We ran r²SCAN on Cu2 Ge1 Ni1 in Pmmn and found that its cell volume per atom is 11.8 A^3/atom.

We ran r²SCAN on Ti3InB in Pm-3m and found that its modulus of elasticity in shear is 101 GPa and its modulus of elasticity in tension is 241 GPa.

When Cu1 P15 in P2<sub>1</sub>/c is calculated with HSEsol, the E<sub>form</sub> is -0.04 eV/atom.

We ran HSE on O24 V8 Y7 in Cm and found that its calculated bandgap energy is 1.45 eV.

We ran HSE on Rb2PtS in Cmcm and found that its net magnetic moment μ is 0.00 μ_B/atom.

When Ga1 O6 Sc3 in R-3 is calculated with HSE, the calculated bandgap energy is 6.27 eV.

We ran r²SCAN on brannerite-type zinc metavanadate in C2/m and found that its mass per unit volume is 4.38 g/cm^3, its ΔE vs. competing phases is 0 meV per atom and its cohesive energy is 5.40 eV/atom. Measurements on ZnV2O6 (C2) find a density of 4350 kg/m³.

We ran r2SCAN+rVV10 on Ca2 Li1 O4 Tl1 in I4/mmm and found that its mass per unit volume is 5.73 g/cm^3, its ΔE vs. competing phases is 30 meV per atom and its cohesive energy is 4.75 eV/atom.

When Cs2 S3 Ti1 in Cmcm is calculated with HSE, the calculated bandgap energy is 2.23 eV.

We ran r2SCAN+rVV10 on Cs1 Sc1 Se1 Te1 in P6<sub>3</sub>mc and found that its E<sub>form</sub> is -1.66 eV/atom.

When C2 Nb1 Zr1 in R-3m is calculated with r²SCAN, the B<sub>0</sub> is 271 GPa.

When Gd15 Mn1 O24 in C2 is calculated with r²SCAN, the mass per unit volume is 7.50 g/cm^3, the ΔE vs. competing phases is 45 meV per atom and the cohesive energy is 6.88 eV/atom.

We ran an estimate of Ce³⁺'s light (r2SCAN+U ΔSCF and a learned potential's force constants) on CaLu2O4 in Pnma and found that its estimated Stokes shift of the Ce³⁺ emission is 0.40 eV and its predicted full width at half maximum of each of the two Ce³⁺ emission sub-bands at 300 K is 249 meV.

When Ba1 Ca2 O6 in P-1 is calculated with r²SCAN, the modulus of elasticity in shear is 42 GPa and the modulus of elasticity in tension is 107 GPa.

When Cs1 Pd1 Rh2 Te6 in P-31m is calculated with r²SCAN, the cell volume per atom is 29.7 A^3/atom.

When Na4 P2 Se6 in P-1 is calculated with r2SCAN+rVV10, the net magnetic moment μ is 0.00 μ_B/atom.